Calculated properties

Mg2AuSn (P4/mmm), Ni substituting for Au, 1 in 8 | MS1 (remark: doubtful) | density of states within about 0.4 eV of the Fermi energy: 0.324 states/eV per atom
tetragonal HfPd<sub>9</sub>Sn<sub>2</sub> (P4/mmm), Zn on the Sn site (Zn<sub>Sn</sub>), 1 in 4 | DFT-HSE06 | density of states within about 0.4 eV of the Fermi energy: 0.234 states/eV per atom
A15 Nb3Al (Pm-3n), Ag substituting for Al, 1 in 8 | r2SCAN+SOC | density of states within about 0.4 eV of the Fermi energy: 1.150 states/eV per atom
tetragonal Hf<sub>4</sub>N<sub>4</sub>Nb (I4/m), neutral Nb-site vacancy (V<sub>Nb</sub>), 36-atom cell | DFT-HSE06 | density of states within about 0.4 eV of the Fermi energy: 0.235 states/eV per atom